Simulation summary

At the transition-state theory on r²SCAN+rVV10 level, the reaction Ru(CO)3(tmm·H)* + H2 → RuH(CO)3(tmm·H)* + H* (with that H on an atom that held the fragment) on β-Si3N4(0001) with 6.0 OH and 6.0 NH per nm², carrying the product of O-H* + Ru(tmm)(CO)3 → O-Ru(CO)3(tmm·H)* (1.50 nm² cell, gas at 10 Pa) (remark: not checked against measurements; the slab has a lower form; with estimated vibrations) shows a log10 of the prefactor of the reaction from the adsorbed state in s⁻¹ (250 °C) of 13.5 and a log10 of the rate constant of the reaction from the adsorbed state in s⁻¹ (250 °C) of 5.6. At the transition-state theory on r²SCAN+rVV10 level, the reaction Ru(PhEt)(Et-chd) → Ru(PhEt)* + Et-chd* (Ru(PhEt)(Et-chd) = (1-ethyl-1,4-cyclohexadiene)(ethylbenzene)ruthenium) at a full inhibitor layer of pyridine (bound by pyridine → C5H4N* + ½ H2; 4.5 per nm²) on pristine TiN(100) (lateral cell area 1.78 nm², under 10 Pa of gas) (remark: not checked against measurements; a structure isn't fully relaxed; a surface atom is drawn up, over an unknown barrier; from a constrained structure, not a true saddle; its electronic state is in doubt; with estimated vibrations) shows a log10 of the prefactor of the reaction from the adsorbed state in s⁻¹ (250 °C) of 13.9 and a log10 of the rate constant of the reaction from the adsorbed state in s⁻¹ (250 °C) of -53.0. At the transition-state theory on r²SCAN+rVV10 level, the reaction HfCp(NMe2)3 → Hf(C5H5)(NMe2)2* + NMe2* (HfCp(NMe2)3 = (cyclopentadienyl)tris(dimethylamido)hafnium) at a full inhibitor layer of thiophene (bound by thiophene → C4H4S*; 2.7 per nm²) on bare W(110) (1.48 nm² cell, gas at 10 Pa) (remark: not checked against measurements; other bonds change too; with estimated vibrations) shows a log10 of the prefactor of the reaction from the adsorbed state in s⁻¹ (250 °C) of 8.2 and a log10 of the rate constant of the reaction from the adsorbed state in s⁻¹ (250 °C) of -2.0. At the transition-state theory on r²SCAN+rVV10 level, the reaction [C2F3O2]* + HfCp(NMe2)3 → NMe2* + [C2F3O2]Hf(C5H5)(NMe2)2* (HfCp(NMe2)3 = (cyclopentadienyl)tris(dimethylamido)hafnium) at a full inhibitor layer of CF3COOH (bound by CF3COOH → C2O2F3* + ½ H2; 6.3 per nm²), less one molecule per cell, on clean ruthenium (0001) surface (lateral cell area 1.57 nm², under 10 Pa of gas) (remark: not checked against measurements; from a constrained structure, not a true saddle; the adsorbed precursor is ionized, so this holds only at about one per cell; with estimated vibrations) shows a log10 of the prefactor of the reaction from the adsorbed state in s⁻¹ (250 °C) of 8.4 and a log10 of the rate constant of the reaction from the adsorbed state in s⁻¹ (250 °C) of -32.8.